Task: estimate the r2SCAN+U result for FeF2 (space group Pbcn).
Answer: average spin moment m_s per Fe site including the moments it induces 4 μ_B

Q: What does r2SCAN+rVV10 give for rhombohedral Fr₃Cu₃As₂ (space group R3̄m)?
A: The electron effective mass is 0.45 m₀.

Task: estimate the r2SCAN shifted to the HSE06 gap result for monoclinic ScGa₃N₄ (space group Cm).
Answer: static refractive index n(0) 2.31, electronic dielectric constant 5.32, refractive index at a wavelength of 589 nm 2.39, zero-frequency electronic birefringence Δn(0) 0.022, double refraction for 589 nm light 0.027 and V-number 22

Q: What does r2SCAN give for triclinic Ag₅Cl₂F₅ (space group P1̄)?
A: The free-carrier plasma frequency is 0.43 eV, the √⟨v_F²⟩ is 0.98 ×10⁵ m/s, the electrical resistivity times electron MFP is 298 ×10⁻¹⁶ Ω m², the lowest Drude plasma frequency is 0.22 eV, the maximum plasma frequency is 0.60 eV and the product of bulk resistivity and mean free path (ρ_0λ) along the optimal axis is 169 ×10⁻¹⁶ Ω m².

Q: What does r2SCAN give for orthorhombic Zn₇O₂(AsO₆)(AsO₄) (space group Imma)?
A: The effective hole mass parallel to a is 0.55 m₀.

Task: estimate the r2SCAN result for tetragonal YCo₂Ga₂B (space group P4/mmm).
Answer: magnetization 0.24 T and Fermi-level spin polarization 31 %

Task: estimate the r2SCAN result for orthorhombic LaWMoSi₂C (space group Pmmm).
Answer: mean net atomic charge of La from Bader analysis 1.55 e, mean net atomic charge of W from Bader analysis 0.67 e, mean net atomic charge of Mo from Bader analysis 0.65 e, mean net atomic charge of Si from Bader analysis -0.66 e and mean net atomic charge of C from Bader analysis -1.55 e

Q: What does r2SCAN give for monoclinic ScVO₄ (space group C2/m)?
A: The calculated density is 3.49 g cm⁻³.
When ScVO4 (I41/amd) is measured, the density is 3600 kg/m³.

Q: What does r2SCAN give for tetragonal Fr₂AmF₈ (space group I4/mmm)?
A: The VB effective density of states at room temperature is 5.5e+20 per cm³, the energy offset ΔE to the next same-spin valence band is 0.00 eV and the ΔE to VB top of opposite spin is 0.11 eV.

Task: estimate the r2SCAN result for BaCu2SiSeS3 (space group P1).
Answer: V_zz(Ba) 6.74 ×10²¹ V/m², barium electric field gradient (EFG) asymmetry parameter 0.92, Ba quadrupolar coupling magnitude 38.5 MHz, highest-frequency Ba NQR line 21.8 MHz, V_zz(Si) -0.73 ×10²¹ V/m² and silicon electric field gradient (EFG) asymmetry parameter 0.15

Q: What does r2SCAN give for orthorhombic CaTi₄N₆ (space group Cmcm)?
A: The Ti 3d PDOS per atom integrated over occupied states is 2.2, the occupied Ti 3d band center relative to the valence band maximum is -3.16 eV, the N 2p PDOS per atom integrated over occupied states is 4.2 and the occupied N 2p band center relative to the valence band maximum is -2.81 eV.

Q: What does r2SCAN give for orthorhombic LaSc₂Zr (space group Pmmm)?
A: The La 5d PDOS per atom integrated over occupied states is 2.8, the occupied La 5d band center relative to the Fermi level is -1.17 eV, the La 4f PDOS per atom integrated over occupied states is 0.1, the occupied La 4f band center relative to the Fermi level is -0.62 eV, the Sc 3d PDOS per atom integrated over occupied states is 1.7 and the occupied Sc 3d band center relative to the Fermi level is -0.93 eV.

Task: estimate the r2SCAN+U+rVV10 result for monoclinic CoSeO₃·H₂O (space group P2₁/c).
Answer: maximum integrated spin magnetization within an atomic sphere 2.60 μ_B and energy difference E_non-AM − E_AM between the most stable non-altermagnetic and altermagnetic orders -0.1 meV per magnetic atom

Q: What does r2SCAN+rVV10 give for CsK2Cu3P2 (space group R-3m)?
A: The theoretical E_gap is 1.24 eV.

Task: estimate the r2SCAN+rVV10 result for monoclinic CsCu₂I₂Cl (space group P2₁/m).
Answer: mean atomic volume 30.4 Å3/atom

Q: What does r2SCAN give for tetragonal Zr₂TiAgC (space group P4/mmm)?
A: The free-carrier plasma frequency is 3.39 eV, the √⟨v_F²⟩ is 3.82 ×10⁵ m/s, the electrical resistivity times electron MFP is 17.1 ×10⁻¹⁶ Ω m², the lowest Drude plasma frequency is 3.10 eV, the maximum plasma frequency is 3.52 eV and the product of bulk resistivity and mean free path (ρ_0λ) along the optimal axis is 16.4 ×10⁻¹⁶ Ω m².

Task: estimate the r2SCAN result for tetragonal YZnGe₂ (space group I4/mmm).
Answer: V_zz(Y) 3.57 ×10²¹ V/m², yttrium electric field gradient (EFG) asymmetry parameter 0.00, V_zz(Zn) -0.32 ×10²¹ V/m², zinc electric field gradient (EFG) asymmetry parameter 0.00, Zn quadrupolar coupling magnitude 0.954 MHz and highest-frequency Zn NQR line 0.286 MHz

Task: estimate the r2SCAN result for tetragonal La₅Pd₂Bi (space group I4/mcm).
Answer: Bader volume averaged over La sites 27.4 Å3, Bader volume averaged over Pd sites 31.4 Å3 and Bader volume averaged over Bi sites 44.1 Å3

Task: estimate the r2SCAN result for orthorhombic MoIrPt (space group Imm2).
Answer: mean net atomic charge of Mo from Bader analysis 1.06 e, mean net atomic charge of Ir from Bader analysis -0.49 e and mean net atomic charge of Pt from Bader analysis -0.57 e

Q: What does r2SCAN give for Sc6PtAg5 (space group Immm)?
A: The ε_1 at 633 nm is -3.4 and the imaginary permittivity ε″ at 633 nm is 6.6.

Task: estimate the r2SCAN result for Ti5Pd4In (space group Pmmm).
Answer: shear modulus 55.1 GPa, elastic modulus 147 GPa, Poisson coefficient 0.33, calculated density 8.01 g cm⁻³, hydrostatic bulk modulus 145 GPa and universal elastic anisotropy (A_U) 1.2

Task: estimate the r2SCAN result for cubic ScCrZn₄ (space group F4̄3m).
Answer: CIE L* 82, CIELAB red-green coordinate a* 0.00, CIE 1976 b* coordinate 10 and chroma C* 10

Q: What does r2SCAN+rVV10 shifted to the HSE06 gap give for monoclinic TlCa₂BiCl₈ (space group P2/m)?
A: The static refractive index n(0) is 1.88, the electronic dielectric constant is 3.52, the refractive index at a wavelength of 589 nm is 1.93, the zero-frequency electronic birefringence Δn(0) is 0.016, the double refraction for 589 nm light is 0.013 and the V-number is 23.

Task: estimate the r2SCAN result for orthorhombic NbV₆Mo₅ (space group Cmmm).
Answer: d_NN(V–Mo) 2.62 Å and d_NN(Nb–V) 2.68 Å

Q: What does r2SCAN give for tetragonal CeMg₂Ag₄ (space group I4/mmm)?
A: The magnetization M is 0.00 μB/atom.

Q: What does r2SCAN give for orthorhombic La₂GdMg₃Pt₂Au (space group Amm2)?
A: The Gd quadrupolar coupling magnitude is 224 MHz and the highest-frequency Gd NQR line is 115 MHz.

Task: estimate the r2SCAN result for rhombohedral Zr₂WMn₃ (space group R3̄m).
Answer: shear modulus 75.4 GPa, elastic modulus 192 GPa, Poisson coefficient 0.27, calculated density 9.16 g cm⁻³, hydrostatic bulk modulus 141 GPa and universal elastic anisotropy (A_U) 0.24

Task: estimate the r2SCAN result for tetragonal Fe₅Ni (space group P4/mmm).
Answer: imaginary part of the dielectric constant due to interband transitions at 3 eV 14 and imaginary part of the dielectric constant due to interband transitions at 5 eV 5.8

Task: estimate the r2SCAN+U shifted to the HSE06 gap result for LaMnFeO5 (space group Pbam).
Answer: static refractive index n(0) 2.26, electronic dielectric constant 5.13, refractive index at a wavelength of 589 nm 2.38, zero-frequency electronic birefringence Δn(0) 0.176, double refraction for 589 nm light 0.223 and threshold energy for direct absorption of 1 per micrometer 3.19 eV

Q: What does r2SCAN+rVV10 give for tetragonal Ba₂Pt₃AuBi₄ (space group P4̄m2)?
A: The density of states at the Fermi level is 0.47 per eV per atom.

Task: estimate the r2SCAN result for Mg4PdPtGe2 (space group P-6m2).
Answer: d_NN(Pd–Ge) 2.53 Å, d_NN(Pt–Ge) 2.53 Å and first-neighbor distance r(Mg–Mg) 2.83 Å

Task: estimate the r2SCAN+rVV10 result for orthorhombic RbAgMnSe₂ (space group Cmme).
Answer: effective hole mass parallel to a 1.2 m₀, hole effective mass along b 2.6 m₀ and effective mass of holes in the c direction 3.3 m₀